DFT results

When a random alloy of Ti1.167Nb3.833Te4 (space group I4/m) is calculated with r2SCAN, the average Ti–Ti nearest-neighbor distance is 3.13 Å, the average Ti–Nb bond length is 2.96 Å, the average Ti–Te bond length is 2.85 Å, the average Nb–Nb nearest-neighbor distance is 2.93 Å and the average Nb–Te bond length is 2.90 Å.
We ran r2SCAN on a random alloy of NiAl0.733Zn0.267 (space group Pm-3m) and found that its average Ni–Al bond length is 2.47 Å and its average Ni–Zn bond length is 2.49 Å.
When a random solid solution of Ti₃Si₀.₅As₀.₅ (space group No. 86) is calculated with r2SCAN, the average Ti–Si bond length is 2.61 Å and the average Ti–As bond length is 2.63 Å.
We ran r2SCAN+rVV10 on a random solid solution of CdSn(As₁₋ₓPₓ)₂ (x = 0.25) (space group No. 122) and found that its average Cd–As bond length is 2.64 Å, its average Cd–P bond length is 2.57 Å, its average Sn–As bond length is 2.61 Å and its average Sn–P bond length is 2.53 Å.